DFT results

Task: estimate the PBE0 result for Ta on the Hf site next to Sc on the Hf site in ordered Hf0.5Zr0.5O2 in #7 (ordered alloy phase) (remark: some electrons of Sc_Hf–Ta_Hf(-4) may be the host's own).
Answer: (1-/4-) defect level above the top of the valence band 5.61 eV

Q: What does r2SCAN with HSE06 band edges give for F on S's site in KNbS2 in P63/mmc?
A: The zero-phonon line for electron capture in charge state +1 is 0.86 eV, the Franck-Condon shift dFC for capture of an electron by a center of charge +1 is 0.46 eV, the mean phonon energy ħω for electron capture at q = +1 is 18 meV, the lower bound on the electron–phonon coupling strength (Huang–Rhys S) for electron capture at defect charge +1 is 25.8, the classical nonradiative multiphonon (NMP) barrier for electron capture in charge state +1 is 0.08 eV and the peak photon energy emitted if electron capture by the +1 charge state is radiative is 0.40 eV.

Q: What does r2SCAN+rVV10 give for the (10-10) Sr3Te2S surface in #164 (top layer Sr (out of SrTe), then Te (out of SrTe) and SrS)?
A: The outward relaxation of surface Sr atoms relative to the slab center is -0.70 Å.

Task: estimate the r2SCAN+rVV10 result for the (010) Ca6Te5Se surface in #12 (top layer Ca2Te2, then Ca2TeSe).
Answer: specific surface energy 0.78 J/m²

Task: estimate the DFT (r2SCAN) result for the (100) Y3ZnAl2 surface in #123 (top layer half a plane of ZnAl2, then 3 Y).
Answer: vacuum work function 3.82 eV

Q: What does DFT (r2SCAN) give for a disordered solid solution of Y5Si1.5In1.5 in #193?
A: The heat of mixing is 15.8 meV per atom, the interaction parameter Ω is 0.168 eV per shared site, the ρ is 5.05 g/cm³ and the deviation from Vegard's law, (V − V_Vegard)/V_Vegard is 0.1 %.

Q: What does DFT (r2SCAN) give for a disordered solid solution of Ta1.5Nb0.5O5 in #15?
A: The formation energy per atom is -3.04 eV atom⁻¹.

Q: What does r2SCAN with HSE06 band edges give for a Na-on-Cd antisite in NaCdAs in #62?
A: The (0/1-) defect level above the top of the valence band is 0.02 eV and the (0/1-) defect level below the bottom of the conduction band is 0.22 eV.

Task: estimate the DD-RSH-CAM result for Cl on the O site in C16H16O5S in #2 (site multiplicity 2, Wyckoff letter i, coordinates 0.1, 0.23, 0.45) (remark: further charges may be stable).
Answer: (1+/0) defect level above the top of the valence band 1.96 eV and (1+/0) defect level below the bottom of the conduction band 3.71 eV

Task: estimate the hybrid DFT (HSE06) result for the (111) Ag2CuF4 surface in #65 (top layer half a plane of Ag, then F, from the bulk band edges).
Answer: conduction band minimum below the vacuum level 4.59 eV

Task: estimate the r2SCAN+rVV10 with HSE06 band edges result for CaGa2Se4 in #97 (remark: only lower bounds).
Answer: p-type pinning level above the valence band edge 0.56 eV and n-type doping limit (E_CBM − EF) 0.76 eV

Q: What does DFT (r2SCAN) give for Y on the Al site next to N on the O site in alpha-Al2O3 in #167?
A: The pairing energy for (N_O–Y_Al)^1+ from N_O^1+ + Y_Al^0 (energy cost of separating the pair) is 0.42 eV, the pairing energy for (N_O–Y_Al)^0 from N_O^0 + Y_Al^0 (energy cost of separating the pair) is 0.11 eV and the pairing energy for (N_O–Y_Al)^1- from N_O^1- + Y_Al^0 (energy cost of separating the pair) is -0.23 eV.

Task: estimate the DD-RSH-CAM result for interstitial Zn in rutile SnO2 in #136 (remark: further charges may be stable).
Answer: (2+/1+) defect level below the bottom of the conduction band 0.10 eV and (1+/0) defect level below the bottom of the conduction band 0.03 eV

Task: estimate the DFT (r2SCAN) result for the (10-11) BaAg6F12 surface in #166 (top layer Ag (out of AgF2), then 2 F (out of AgF2) and 2 F).
Answer: specific surface energy 0.50 J/m²

Q: What does hybrid DFT (HSE06) give for Mn on the Zn site in BaZn3V2O8(OH)2 in #166 (remark: By its imaginary polar vibration the perfect crystal would distort at 0 K, and these numbers are for the undistorted form)?
A: The (2+/1+) defect level above the top of the valence band is 1.35 eV, the (2+/1+) defect level below the bottom of the conduction band is 3.31 eV, the (1+/0) defect level above the top of the valence band is 2.42 eV, the (1+/0) defect level below the bottom of the conduction band is 2.24 eV, the (0/1-) defect level above the top of the valence band is 4.15 eV and the (0/1-) defect level below the bottom of the conduction band is 0.51 eV.

Q: What does r2SCAN+rVV10 with HSE06 band edges give for a native S interstitial in wurtzite CdS in #186?
A: The (2+/1+) defect level above the top of the valence band is 0.20 eV, the (2+/1+) defect level below the bottom of the conduction band is 2.03 eV, the (1+/0) defect level above the top of the valence band is 0.66 eV and the (1+/0) defect level below the bottom of the conduction band is 1.57 eV.